First-principles data

Crystal, Space group, Functional, Result
rhombohedral K2O12PaTe3, "R-3m, rhombohedral", r²SCAN, imaginary part of the interband dielectric function at 3 eV 1.4; imaginary part of the interband dielectric function at 5 eV 1.9
hexagonal BaGaGe, "P-6m2, hexagonal", r²SCAN, imaginary part of the interband dielectric function at 3 eV 11; imaginary part of the interband dielectric function at 5 eV 7.5
hexagonal B6MoV2, "P6/mmm, hexagonal", r²SCAN, imaginary part of the interband dielectric function at 3 eV 12; imaginary part of the interband dielectric function at 5 eV 8.2
tetragonal As2RuSrTa, "I-4m2, tetragonal", r²SCAN, imaginary part of the interband dielectric function at 0.5 eV 23; imaginary part of the interband dielectric function at 0.75 eV 17; imaginary part of the interband dielectric function at 1 eV 19; imaginary part of the interband dielectric function at 1.25 eV 21; imaginary part of the interband dielectric function at 1.5 eV 15; imaginary part of the interband dielectric function at 2 eV 9.9
orthorhombic CPtZr3, "Cmcm, orthorhombic", r²SCAN, imaginary part of the interband dielectric function at 0.5 eV 63; imaginary part of the interband dielectric function at 0.75 eV 50; imaginary part of the interband dielectric function at 1 eV 34; imaginary part of the interband dielectric function at 1.25 eV 32; imaginary part of the interband dielectric function at 1.5 eV 27; imaginary part of the interband dielectric function at 2 eV 19
tetragonal CMg2ScSn, "P4/mmm, tetragonal", r²SCAN, imaginary part of the interband dielectric function at 3 eV 11; imaginary part of the interband dielectric function at 5 eV 9.4
chalcopyrite CuSe2Tl, -, r²SCAN, imaginary part of the interband dielectric function at 0.5 eV 8.8; imaginary part of the interband dielectric function at 0.75 eV 12; imaginary part of the interband dielectric function at 1 eV 21; imaginary part of the interband dielectric function at 1.25 eV 17; imaginary part of the interband dielectric function at 1.5 eV 12; imaginary part of the interband dielectric function at 2 eV 8.1
MgIr3Al2, Cmmm, r²SCAN, imaginary part of the interband dielectric function at 3 eV 12; imaginary part of the interband dielectric function at 5 eV 7.1
RhPdPt6, P4/mmm, r²SCAN, imaginary part of the interband dielectric function at 3 eV 12; imaginary part of the interband dielectric function at 5 eV 4.4
monoclinic Ge5La5Rh2, "C2/m, monoclinic", r²SCAN, imaginary part of the interband dielectric function at 3 eV 14; imaginary part of the interband dielectric function at 5 eV 8.3
orthorhombic MgPdSc, "Cmcm, orthorhombic", r²SCAN, imaginary part of the interband dielectric function at 0.5 eV 63; imaginary part of the interband dielectric function at 0.75 eV 42; imaginary part of the interband dielectric function at 1 eV 27; imaginary part of the interband dielectric function at 1.25 eV 24; imaginary part of the interband dielectric function at 1.5 eV 15; imaginary part of the interband dielectric function at 2 eV 11
cubic AuCa3Sr, "Pm-3m, cubic", r²SCAN, imaginary part of the interband dielectric function at 0.5 eV 33; imaginary part of the interband dielectric function at 0.75 eV 30; imaginary part of the interband dielectric function at 1 eV 22; imaginary part of the interband dielectric function at 1.25 eV 26; imaginary part of the interband dielectric function at 1.5 eV 17; imaginary part of the interband dielectric function at 2 eV 7.2
trigonal S16SrTi8, "P-3m1, trigonal", r²SCAN+rVV10, imaginary part of the interband dielectric function at 0.5 eV 0.32; imaginary part of the interband dielectric function at 0.75 eV 0.49; imaginary part of the interband dielectric function at 1 eV 6.6; imaginary part of the interband dielectric function at 1.25 eV 6.5; imaginary part of the interband dielectric function at 1.5 eV 6.7; imaginary part of the interband dielectric function at 2 eV 9.9
NaPd4P2, Cmmm, r²SCAN, imaginary part of the interband dielectric function at 0.5 eV 47; imaginary part of the interband dielectric function at 0.75 eV 38; imaginary part of the interband dielectric function at 1 eV 42; imaginary part of the interband dielectric function at 1.25 eV 32; imaginary part of the interband dielectric function at 1.5 eV 23; imaginary part of the interband dielectric function at 2 eV 15
monoclinic Bi2Zr, "C2/m, monoclinic", r²SCAN+rVV10, imaginary part of the interband dielectric function at 3 eV 19; imaginary part of the interband dielectric function at 5 eV 11
Sc2Co2In, Cmmm, r²SCAN, imaginary part of the interband dielectric function at 0.5 eV 50; imaginary part of the interband dielectric function at 0.75 eV 31; imaginary part of the interband dielectric function at 1 eV 23; imaginary part of the interband dielectric function at 1.25 eV 21; imaginary part of the interband dielectric function at 1.5 eV 20; imaginary part of the interband dielectric function at 2 eV 17